Simulation summary

Task: estimate the PBE result for TaP (space group P-6m2).
Answer: DOS near EF (about ±0.2 eV) 0.150 states/eV per atom and Fermi velocity averaged over the Fermi surface 4.025 10⁵ m/s

Task: estimate the PBE+D3(BJ) result for W2SeTe3 (space group P3m1) (-2.4% equibiaxial strain in (0001), other strain components zero).
Answer: E_strain 16.42 meV/atom and average in-plane normal stress (+ tensile, − compressive) -4.959 GPa

Q: What does PBE give for LiMg6MnO8 (space group P4/mmm) (+2% biaxial strain parallel to (100)) (remark: doubtful: the average over energy may be far from the value at the Fermi level itself, and can even change the other way)?
A: The spin polarization P close to the Fermi level is 88.33 %.

Task: estimate the PET-OMat-S (machine-learned potential) result for W3Mo2N5 (space group Cm).
Answer: volume per atom 10.3 Å³ per atom

Q: What does PBE give for ScLuO3 (space group R32)?
A: The conduction-band effective mass is 2.76 m₀.

Task: estimate the PBEsol result for Pd2Co3 (space group R-3m) (-0.8% biaxial strain in the (001) plane).
Answer: magnetic moment 1.18 Bohr magnetons per atom

Q: What does PBEsol give for CaTiCl5 (space group C2/c)?
A: The magnetic moment is 0.14 Bohr magnetons per atom.

Task: estimate the LDA result for ScGa2PO7 (space group Cm).
Answer: a-axis length 6.467 angstrom, lattice parameter b 7.644 angstrom, lattice parameter c 5.364 angstrom, ρ_calc 4.332 g cm⁻³, average nearest-neighbor distance 1.710 angstrom and β (conventional cell) 108.9 °

Task: estimate the LDA result for HgCd7S6Se2 (space group Cm).
Answer: formation energy per atom -0.58 eV per atom

Q: What does PBE give for LiFeO2 (space group R3m) (remark: not the ground state)?
A: The volume per atom is 9.7 Å³ per atom.

Task: estimate the PBE result for YPb2BiO6 (space group Fm-3m).
Answer: conduction-band effective mass 0.33 m₀

Q: What does PBE give for a two-dimensional (2D) nanosheet of Bi2Se3?
A: The electron affinity (EA) is 5.12 eV.

Task: estimate the PBE result for Zn7Se2Te5 (space group R3m) (-0.8% biaxial strain parallel to (0001)).
Answer: a-axis length 4.254 angstrom, lattice parameter c 73.70 angstrom, ρ_calc 5.406 g cm⁻³, average nearest-neighbor distance 2.583 angstrom, minimum first-shell distance around Zn 2.483 angstrom and longest Zn bond length in the first coordination shell 2.676 angstrom

Q: What does r2SCAN+rVV10 give for Sr2CrTiO6 (space group Fm-3m)?
A: The DOS near EF (about ±0.2 eV) is 0.365 states/eV per atom, the spin polarization P close to the Fermi level is 100 % and the maximum local spin moment is 2.044 μ_B.

Q: What does WC give for Cu2ZnSnSe4 (space group I-42m) (at 8 GPa)?
A: The wavenumber of the lowest-lying optical phonon at the Brillouin zone centre (negative if imaginary) is 29.67 cm-1.

Q: What does PBE give for a sheet of SnPtSe4 (+2.4% uniaxial strain in its plane, at right angles to a shortest lattice vector)?
A: The a-axis length is 3.797 angstrom, the lattice parameter b is 6.748 angstrom, the average nearest-neighbor distance is 2.579 angstrom, the thickness d from the bottommost to the topmost atom is 2.976 angstrom, the minimum first-shell distance around Pt is 2.544 angstrom and the longest Pt bond length in the first coordination shell is 2.549 angstrom.